crystal; case; theory; remark; shortest bond length O-Hf [Å]; longest bond length O-Hf [Å]; bond length O-Mo (to the adsorbate) [Å]
bare m-HfO2(001) surface; "surface O atom (bonded to 2 Hf, and to Mo of the adsorbate; 0.1 Å above the adsorbate-free surface's top heavy atom) beside intact adsorbed MoO2Cl2, coverage 0.95 per nm²"; r2SCAN+rVV10; "the surface is metastable, as it has a lower form; partly dissociated, with a bond stretched by over 18%; at best metastable, as a reacted form is lower; a bond of the surface opens"; 2.04; 2.48; 1.92